formula  symmetry  experimental value  theory  remark  formation energy per atom [eV per atom]
CrGe₂  No. 139  -  SevenNet-0 (machine-learned potential)  -  0.10
CsBeBr₃  No. 36  -  PET-OMAD-S (machine-learned potential)  -  -1.50
Ti₃AuN  No. 194  -  r²SCAN  -  -1.04
Zn₂Sn₂AsBi₂Sb  No. 1  -  HSE  -  -0.07
AlB2-type NbB₂  No. 191  formation enthalpy -60 kcal/mol (298 K)  GGA-PBEsol  -  -0.79
ZrNbSi  Ima2  -  GGA-PBEsol  -  -0.73
ordered CGe₀.₅Si₂.₅  No. 25  -  GGA-PBEsol  -  0.19
In₃BP₂Sb₂  No. 8  -  DFT-LDA  doubtful: it includes the strain energy of another functional's geometry  0.15